Calculated properties

Formula	Symmetry	System	Theory	Result
NbPdAl	I4mm	-	r2SCAN+SOC	density of states within about 0.2 eV of the Fermi level 0.325 states/eV per atom; mean Fermi velocity 5.260 10⁵ m/s
Cu2O	Pn-3m	+4.5% shear strain between [110] and [001]	PET-OMat-S+D3(BJ) (machine-learned potential)	lowest optical phonon at the zone centre (negative if imaginary) 48.58 cm⁻¹